formula, symmetry, system, theory, theoretical lowest direct bandgap [eV]
ordered InSe0.5S0.5(100) surface, Pmn2_1, t_film = 8.1 Å, HSE06@PBE, 1.798